Calculated properties

Within r2SCAN+rVV10, BaAu2Se2 in C2/c, #15 is found to have a formation energy of -1.0 eV/atom.
LuCu5S4 in P2/c was studied in GGA-PBE, where its total magnetic moment per atom equals 0.0 μB per atom.